Computed values

crystal, case, theory, remark, net spin on the atom (in its Voronoi cell) [electrons]
4H-SiC, "B at the C position, 4H polytype, charge +1, spin 1, on the quasi-cubic site of C, about Cs symmetry, nucleus: Si with 3 C at 1.87 to 1.88 Å and 1 B at 2.01 Å, 2.01 Å from the atom with the most spin", PBEsol on HSE06 geometries, the ground state is unsure, 0.063